First-principles data

HSE06 predicts that Sn_i migration in 2H-AlN (path: the lowest for long-range travel within one plane, charge 0) (remark: depends on the cell's size; a rival form or path lies close; not checked against measurements) has a lowest principal component of the activation elastic dipole tensor, transition state minus the orientation average of the ground state (positive if the crystal expands) of -9.6 eV, a ΔP2 (ΔP1 ≤ ΔP2 ≤ ΔP3), principal values of the saddle-point elastic dipole minus the orientation-averaged ground-state dipole, positive = expansive of -5.8 eV and a max. principal value of the migration dipole tensor, transition state minus orientational average of the ground state (> 0 for expansion) of 15.3 eV. ωB97X-D3(BJ) gives gaseous GeHF2Cl⁺ (doublet, cation of: chlorodifluorogermane) a θ_F-Ge-F of 112 degrees, a smallest F–Ge–H valence angle of 120 degrees and a widest F–Ge–H angle of 121 degrees. CCSD(T)//ωB97X-D3(BJ) gives gaseous AsH2(OMe) (name: methoxyarsine) (remark: not checked against measurements; the ion is at best metastable) an adiabatic electron affinity Eea of -0.41 eV and a vertical detachment energy of the anion of 0.60 eV. ωB97M-V//ωB97X-D3(BJ) gives the gas-phase dissociation Cu(acac)(NH3)⁻ (in loosely held pieces) → Cu(NH3) + acac⁻ (acac: acetylacetonato) (remark: not checked against measurements; the ion is at best metastable; a dipole-bound anion wouldn't show in this basis) a dissociation energy D_0 of 0.75 eV. r2SCAN+rVV10 predicts that Ta adatom on free-standing single-layer 1T-PtSe2 with a V_Pt monovacancy (remark: this method missed its lab check; may not be converged; the atom pulls one of the sheet's from its place) has an energy at the penetration transition state, referenced to the free atom of -8.47 eV and an energy relative to bulk Ta at the transition state for passing through of -0.16 eV. PBEsol gives LaAl4 [No. 139] (after r2SCAN structural relaxation) an average carrier speed at the Fermi level of 6.65 ×10⁵ m/s. TASK predicts that a Ge dangling bond (backed by two Si and one Ge) near the interface of SiO2 on relaxed Si0.75Ge0.25(001) (0.9 Å into the Si0.75Ge0.25 from interface 1) (remark: one site in one model; the same calculation in HSE06 failed its lab check on Si and SiC) has a defect effective U parameter centered on charge state 0 of 0.95 eV. HSE06-D3(BJ)//r2SCAN+rVV10 gives the etch step (*O)2Si(CH3)2 + H2O(g) → (*O)Si(CH3)2(OH) + *OH (H2O breaking the Si-O back bond) on amorphous SiO2 functionalized with Si-CH3 at 4.1 groups per nm² (central Si with r(Si–O) = 1.64, 1.65 Å and r(Si–C) = 1.84, 1.85 Å before reaction, scissile bond 1.64 Å, A_cell = 1.45 nm²) (remark: may include the release of crowding strain; one patch of a glass that a learned potential made; one site of one small amorphous model) a theoretical electronic gap of the thin slab model with surface-bound products, counting surface states of 6.76 eV. r2SCAN on r2SCAN+rVV10 geometries gives a Si atom (in C2H6Si; bonded to 2 C, and to 2 Ru of the surface) of reacted SiHMe3 (split into C2H6Si (on Ru), H (on Ru) and CH3 (on Ru)) on bare RuAl(110) surface (adsorbed at a surface density of 1.00 × 10¹⁴ per cm²) (remark: other products may be lower) a Bader charge on Si in the ground state of 1.90 e, a final-state partial charge on Si from Bader analysis, including the charge of the core hole of 0.82 e and a change in adsorbate Bader electron population from the ground state to the core-hole state (overestimates electron transfer) of 1.40. HSE06 on r2SCAN geometries gives an O atom (bonded to 2 In and 2 Zn; 3.08 Å from the defect) at an O vacancy holding one H (charge +1; as H on metal; the missing O was bonded to 1 In and 2 Zn; nearest metals Zn at 1.8 Å, Zn at 1.9 Å, In at 2.8 Å, Zn at 2.8 Å and Zn at 3.3 Å) in amorphous In-Ga-Zn-O (In:Ga:Zn = 1:1:2) (remark: such values missed their lab check; a learned potential made the glass; the sign means little, as η is near 1) a ¹⁷O quadrupolar coupling constant C_Q of 2.29 MHz. a collision-limit estimate on r2SCAN-D4//PBE0-D3(BJ) predicts that the gas-phase reaction TeMe(NH2) → TeMe + NH2 (remark: not checked against measurements; spin-orbit coupling is treated only roughly) has an upper bound on log10(k∞/s⁻¹) at 200 °C of -4.9, an upper bound on log10(k∞/s⁻¹) at 300 °C of -1.0 and an upper bound on log10(k∞/s⁻¹) at 400 °C of 1.8. r²SCAN predicts that non-polar orthorhombic (Pbcn) HfO2 with N on 6.25% of the anion sites and compensating vacancies on 3.12% of the O sites (fully relaxed Hf32O58N4 supercell) (remark: not checked against measurements) has a short lattice constant of the pseudocubic cell of 4.955 Å, an intermediate pseudocubic lattice parameter of 5.227 Å and a pseudocubic long-axis length of 5.680 Å. r2SCAN+rVV10 gives a shorted capacitor of polar (Pca21) Hf0.5Zr0.5O2 (111) between Ru(0001) electrodes (6 cation planes thick, ordered alloy, hcp Ru strained to fit the film, abrupt single-domain model, polarization counted from cubic fluorite, with 1/2 O removed and 1/2 F added for each outermost cation at its top interface, polarized toward the top interface, at the interface that the polarization points away from) (remark: not checked against measurements) an interfacial separation (outermost film cations to first electrode plane) of 2.88 Å, a buckling of the interfacial electrode plane of 0.15 Å, a Bader charge per unit area of the electrode half nearer the interface of 1.32 e/nm², a mean Bader charge q_Bader of the film's outermost O of -1.24 e and a max. height of film O above the film's terminating cation layer of 0.97 Å. ωB97X-D3(BJ) gives gaseous Ta(NEtMe) (name: (ethylmethylamido)tantalum) a Hirshfeld charge on Ta of 0.07 e, a stockholder (Hirshfeld) charge on the ethyl(methyl)amido ligand of -0.07 e, a spin population (Hirshfeld) of the tantalum atom of 1.94 and an integrated Hirshfeld spin density on the ethylmethylamido ligand of 0.06. PBEsol predicts that Ca and Zr co-doped wurtzite AlN (25% and 25% of cation sites, respectively) (cell and ions relaxed to zero stress, single Al24Ca12Zr12N48 SQS cell) has a longitudinal acoustic velocity along c (open circuit) of 6.93 km/s. harmonic transition-state theory on rev-vdW-DF2 predicts that MoOBr* → MoO* + Br* on Mo(110) (remark: this method missed its lab check on barriers) has a log10 of the forward rate coefficient in s⁻¹ at 200 °C of 9.4, a log10 of the forward rate coefficient in s⁻¹ at 300 °C of 10.0, a log10 of the forward rate coefficient in s⁻¹ at 400 °C of 10.4 and a log10 of the reverse rate constant in s⁻¹ at 300 °C, per site at unit coverages of 11.0. a collision-limit estimate on r2SCAN-D4//PBE0-D3(BJ) gives the gas-phase reaction SiCl3(NCO) → SiCl3 + NCO (remark: not checked against measurements) an upper bound on log10(k∞/s⁻¹) at 200 °C of -33.5, an upper bound on log10(k∞/s⁻¹) at 300 °C of -24.4 and an upper bound on log10(k∞/s⁻¹) at 400 °C of -18.1. optB86b-vdW on r2SCAN geometries gives Cu migration by the vacancy mechanism in Mo2N [I41/amd] (on Mo's site, paired with a vacancy of Mo, rich limits set by the pure elements or spontaneous vacancies, ignoring other compounds) (remark: the same calculation in r2SCAN missed its lab check; the host's order may not be its lowest; the perfect host can distort, which makes this less sure; may not be converged with the cell's size; diffusion in real samples may be far faster) a diffusion activation energy at the equilibrium vacancy concentration under Mo-rich conditions of 3.16 eV and a diffusion activation energy at the equilibrium vacancy concentration under N-rich conditions of 2.91 eV. r²SCAN predicts that N on O's site in alpha-Al2O3 [R-3c] (charge +3, C1 symmetry) (remark: the structure may be metastable in r2SCAN) has a mean N–O distance (defect N to 2 O neighbours) of 1.496 Å and a net spin magnetic moment of 0 Bohr magnetons. LDA on r2SCAN+rVV10 geometries gives the 180° domain wall on the (11-20) plane in wurtzite Ga0.567Sc0.433N (inversion domain boundary of armchair type, one random atomic arrangement on 240 sites, no configurational averaging) (remark: not checked against measurements) a domain wall energy of 211 mJ/m² and a mean domain-wall motion barrier (rigid planar wall, one step) of 138 mJ/m². RPBE//rev-vdW-DF2 predicts that loss of a C atom from CCHCHC* to the Ir(211) surface, leaving CHCHC* + C* (remark: not checked against measurements) has a reaction energy at infinite separation of the adsorbed species of -0.30 eV. transition-state theory on r2SCAN+rVV10 gives the reaction Si-CH3 + NH3 → Si-NH2 + CH4 of one molecule with one Si-CH3 bond in low-k organosilicate glass (SiCOH) with a 1:1 CH3:Si ratio (Si22C22O33H66 supercell) (one typical bond, r = 1.84 Å, θ(Si–C–X) = 109°/111°/113°, nearest neighbors of attacked Si: 3 O and 1 C, of leaving C: 3 H and 1 Si) (remark: not checked against measurements; the glass is a bond-switching model; other bonds change too; no tunnelling or back reaction) a log10 per-bond rate (s⁻¹, equilibrated with 1 bar of gas, 400 °C) of -11.1 and a log10 per-bond rate (s⁻¹, equilibrated with 1 bar of gas, 900 °C) of -3.8. HSE06 on r2SCAN geometries predicts that a Zn atom (bonded to 4 O; 3.97 Å from the defect) (the higher in coupling of 2 such) at an O vacancy holding one H (charge -1; as H on metal; the missing O was bonded to 2 Ga and 1 Zn; nearest metals Ga at 1.6 Å, Ga at 1.7 Å, Zn at 2.1 Å, Zn at 2.6 Å and Zn at 3.5 Å) in amorphous Ga-Zn mixed oxide with a molar Ga-to-Zn ratio of 1:2 (remark: such values missed their lab check; a learned potential made the glass; metals trap two of the electrons, and in HSE06 such forms are almost never as stable as charge +1) has a ⁶⁷Zn quadrupolar coupling constant C_Q of 30.8 MHz. PBEsol predicts that polar orthorhombic HfO2 (space group Pca2_1) with 6.25% of the cations replaced by Ba and 6.25% by Mo (cell and ions relaxed to zero stress, single Hf28Ba2Mo2O64 SQS cell) (remark: not checked against measurements) has a lattice parameter a of 5.268 Å, a b of 5.076 Å and a cell length c of 5.101 Å. HSE06 ΔSCF on r2SCAN+rVV10 geometries predicts that an N atom (in C2H6N; bonded to 2 C, and to Ga of the surface) of the adsorbed product of the step SiMe3(NMe2) → SiMe3* + NMe2* on bare GaAs(110) surface (adsorbed at a surface density of 0.74 × 10¹⁴ per cm²) (remark: not checked against measurements; the product may have lower forms) has a ΔBE(N 1s) vs. N bonded to 2 C and 1 Si in Me3SiNMe2(g) of -1.73 eV. r²SCAN gives 4H-SiC (P63mc) with a substitutional N concentration of 1.0×10²¹/cm³ (2.08% of C lattice sites) (dopants: neutral and periodic, site: quasi-cubic, neighbors: 4 Si, lattice: undoped r2SCAN, site symmetry: 3m, SOC: off) (remark: the same calculation in HSE06 missed its lab check; another form is close in energy, and other methods may prefer it) a m_opt,∥c (undoped host, RBA, matched electron concentration) of 0.613 m_e and an optical mass tensor component normal to c for undoped host bands rigidly filled to the same electron density of 0.374 m_e. r2SCAN+rVV10 gives initially clean beta-Si3N4(10-10) after adsorption of 4.5 × 10¹⁴ HCl molecules/cm² (lateral cell area of 1.32 nm²) (remark: a rebuilt layer, which a real surface needn't reach) an average Bader charge on added Cl atoms coordinated to 1 Si of -0.79 e and a mean Cl-Si bond distance for added Cl coordinated to 1 Si of 2.056 Å. DLPNO-CCSD(T)/CBS//B3LYP-D4 plus ωB97M-V/SMD solvation gives the splitting of the silicon model compound Si(OH)F2-SiH3 at the Si-Si bond by the HF2⁻ anion in water (3 additional explicit water molecules, 1 M etchant, associative mechanism) (remark: this method missed its lab check) a Gibbs free energy of intermediate 3 (bond cleaved, new group on the central atom) relative to the separated reactants at 25 °C of 33.4 kJ/mol, a Gibbs energy of the fourth intermediate relative to the separated reactants (with the bond broken and a new group on the center, 25 °C) of 35.6 kJ/mol and a product-complex free energy at 25 °C, referenced to the free reactants of -134.0 kJ/mol. binary-encounter-Bethe (BEB) theory on Hartree-Fock orbitals with an ωB97M-V threshold predicts that gaseous AcOMe (name: methyl acetate) has a peak electron-impact total ionization cross section (TICS) of 9.64 Å². rev-vdW-DF2 predicts that dissociation of adsorbed CN into C* and N* on Rh(111) (remark: not checked against measurements) has a reaction energy at infinite separation of the adsorbed species of -0.47 eV. PBE0-D3(BJ)/SMD//B3LYP-D4 gives the aqueous oxidation of the Ge-Sn bond of GeH3-SnH3 (a cluster model of GeSn) by peracetic acid (3 further explicit waters, etchant at 1 mol/L, one-step oxidation) (remark: this method missed its lab check; the change with temperature is unreliable; B3LYP-D4 and ωB97M-V disagree, so the saddle may be misplaced) a log10 of the per-bond transition state theory rate in s⁻¹ at 80 °C in 1 M etchant of -5.8. PBE0-D3(BJ)//ωB97X-D3(BJ) gives the product complex of the vapor-phase ligand redistribution SnCl2 + Zn(C2H5)2 → Sn(C2H5)Cl + Zn(C2H5)Cl (singlet state) (remark: not checked against measurements) a H_rel (298 K, separated reactants as zero) of -114.3 kJ/mol.